{"formula": "freestanding (011)-oriented monoclinic HfO2 (P21/c) thin film with a thickness of 8 cation layers", "case": "H2O uptake: 4 per 37 Å² per face", "xc": "PBEsol on r²SCAN+rVV10 geometries", "remark": "not checked against measurements", "E_rel w.r.t. monoclinic P21/c bulk and H2O(g) at 0 K [meV per cation]": -176.4}
{"formula": "unsupported 6-cation-layer ZrO2 (001) slab cleaved from the centrosymmetric orthorhombic Pbcn phase", "case": "indexed in a 5.0 × 5.6 × 5.2 Å basis, double-sided H2O adsorption, 2 per side per 28 Å² cell", "xc": "PBEsol on r²SCAN+rVV10 geometries", "remark": "not checked against measurements; the Pbcn crystal isn't quite a minimum; it may have no barrier to the lower form; only metastable", "E_rel w.r.t. monoclinic P21/c bulk and H2O(g) at 0 K [meV per cation]": 70.3}
{"formula": "Pca2_1 Hf0.5Zr0.5O2 (100) slab in vacuum (2 cation layers)", "case": "[001] polar axis, Hf and Zr on alternating atomic planes, H2O adsorbed on both surfaces at 2 per 26 Å² each", "xc": "one-shot HSE06 on r²SCAN+rVV10 orbitals and geometries", "remark": "not checked against measurements", "E_rel w.r.t. monoclinic P21/c bulk and H2O(g) at 0 K [meV per cation]": 74.2, "bulk energy difference ΔE, parent phase minus monoclinic (P21/c) phase [meV per cation]": 66.1}